DFT results

GaB₅P₃As₃ (P3m1), +1% uniaxial strain along [0001]
functional: DFT-r2SCAN
density of states within about 0.4 eV of the Fermi level: 0.158 states/eV per atom

mercury zinc selenide HgZn₅Se₆ (Pm)
functional: mBJ
hole mass (harmonic mean over directions): 0.453 m_e

HfSn3O8 (Cmmm)
functional: DFT-r2SCAN
lattice constant a: 7.242 Å
lattice constant b: 10.14 Å
lattice constant c: 3.548 Å
density: 8.447 g/cm³
mean distance to the nearest neighbour: 2.182 Å
shortest distance from Hf to its first shell of neighbours: 2.177 Å

Ni-Al compound Ni₂Al₅ (P6₃/mmc)
functional: EAM (force field)
remark: doubtful: it relaxed to a cell whose proportions differ from the given one's by over 8%; without LO-TO splitting
top optical phonon: 332 cm-1